An N atom (bonded to 2 C and Sn, and to Hf of the surface; one of 2 alike) of intact adsorbed Sn(NMe2)4 on bare (1̄11) surface of monoclinic HfO₂ (θ = 0.76 nm⁻²) was studied in HSE06 ΔSCF on r2SCAN+rVV10 geometries (remark: not checked against measurements), where its shift in N 1s binding energy from that of N bonded to 2 C and Sn in tetrakis(dimethylamido)tin(IV) vapour equals -0.20 eV.